Formula  Space group  Case  Functional  Remark  Result
wurtzite BeO  No. 186  Hf_{Be} center, direction-averaged, q = +2, n_def = 1e20 cm⁻³, carrier-phonon scattering not included  PBEsol (partly with r2SCAN force constants) + T-matrix and Boltzmann transport  the same calculation in r2SCAN missed its lab check on dopants that give free carriers; the defect's scattering is probably a little low; rough, as a distortion around the defect is nearly unstable  lattice thermal conductivity (T = 300 K, boundary mean free path Λb = 20 nm) 41.7 W/m·K; lattice thermal conductivity (T = 300 K, boundary mean free path Λb = 100 nm) 82.6 W/m·K; lattice thermal conductivity (T = 300 K, boundary mean free path Λb = 1000 nm) 112 W/m·K
Ir(111) surface at 1/4 monolayer oxygen coverage  -  -  PBEsol  the added element's arrangement is assumed  work function 5.71 eV
gas-phase reaction ScCp2(iBu) → ScCp2 + iBu  -  -  PBE0-D3(BJ)  -  Sc-C internuclear distance to the outgoing ligand in the undissociated reactant 2.222 Å; Wiberg-Mayer bond order to the leaving group (total) 0.69; inverse compliance constant of the breaking bond 145 N/m; Σq_Bader over the atoms of the leaving ligand, reactant state -0.57 e; De to unrelaxed fragments 311 kJ mol⁻¹
a-In–Ga–Zn–O with cation ratio In:Ga:Zn = 2:1:3  -  O atom (bonded to 1 In, 1 Ga and 1 Zn; 3.29 Å from the defect) at an O vacancy holding one H (charge -1; as H on metal; the missing O was bonded to 2 In, 1 Ga and 1 Zn; nearest metals In at 2.1 Å, Zn at 2.1 Å, Ga at 2.1 Å, In at 2.2 Å and Zn at 3.3 Å)  LAK on r2SCAN geometries  such values missed their lab check; a learned potential made the glass; metals trap two of the electrons, and in HSE06 such forms are almost never as stable as charge +1; includes a lasting rearrangement of the glass  ¹⁷O quadrupole coupling constant (C_Q) 4.72 MHz
pristine Ru(0001)  -  reaction RuCp2 → C10H9Ru* + H* (by C-H scission; RuCp2 = bis(cyclopentadienyl)ruthenium) at a full inhibitor layer of 3-hexyne (bound by hexyne → C6H9* + ½ H2; 3.2 per nm²), less one molecule per cell,, 1.57 nm² supercell  r2SCAN+rVV10  not checked against measurements; an unconfirmed saddle  ΔETS (vs. separated reactants) 0.60 eV; reaction barrier from the adsorbed state 1.19 eV; ETS(inhibited) − ETS(uninhibited), each at its best site 2.68 eV
bare Al(111) surface  -  P atom (bonded to 3 H, and to Al of the surface) of intact adsorbed PH3, surface coverage 0.91 nm⁻²  r2SCAN+rVV10  -  P–H bond length 1.41 Å; distance from adsorbate P to the bonded surface Al atom 2.52 Å; Δz above the uppermost heavy atom of the adsorbate-free surface 2.7 Å
anatase TiO2 with 1 Al for Ti and 1 V for Ti in 16 formula units  -  lowest arrangement found, stress-free, space group P1, the ideal anatase cell's axes a ≤ b, single domain at 0 K and fixed strain  PBEsol  the same calculation in r2SCAN+rVV10 missed its lab check; the cell is polar, so this may be a frozen ferroelectric's response  dielectric constant along a between fields of ±1 MV/cm 54.2; field-induced polarization along a at 1 MV/cm (stiffer sense) 4.54 μC/cm²; dielectric energy density under 1 MV/cm applied in the less polarizable sense along a 2.25 J/cm³; induced dipole moment per unit volume along a at 1 MV/cm (softer bias polarity) 4.88 μC/cm²; energy-storage density W at E = 1 MV/cm (E ∥ a, softer sense) 2.49 J/cm³
splitting of Si(CH3)2(OH)–OH (a cluster mimicking low-k organosilica) at the Si–O bond by F⁻ in water  -  1 M etchant, 3 more waters treated explicitly, associative channel  DLPNO-CCSD(T)/CBS//B3LYP-D4 plus ωB97M-V/SMD solvation  this method missed its lab check; the change with temperature is unreliable  decadic logarithm of the Eyring–Polanyi rate per bond in s⁻¹ at 80 °C with etchant at 1 mol dm⁻³ -3.8
polar orthorhombic (Pca21) HfO2 with Ce on 6.25% of the cation sites  -  stress-free, one quasi-random Hf30Ce2O64 cell  LDA  not checked against measurements  arithmetic mean of the Voigt and Reuss bulk moduli 235 GPa; Hill-averaged shear modulus 114 GPa
I⁺ fragment ion production via e⁻ + InBr2I → InBr2 + I⁺ + 2e⁻ in the gas phase  -  -  PBE0-D3(BJ)//ωB97X-D3(BJ)  not checked against measurements  thermodynamic threshold (T = 0 K) 12.93 eV
Sc-substituted ZnO (P63mc, Zn-site dopant fraction 6.25%, dopant concentration 2.6×10²¹ cm⁻³)  -  periodic charge-neutral doping, pristine r2SCAN lattice constants, SOC not included  r2SCAN  not checked against measurements  EF − E_CBM of the pure host at equal electron concentration with a homogeneous compensating background charge 1.785 eV
ZnInGaO4  No. 160  Sr_{In} center  r2SCAN  -  net atomic charge of Sr from Bader analysis, defect charge state -1 1.58 e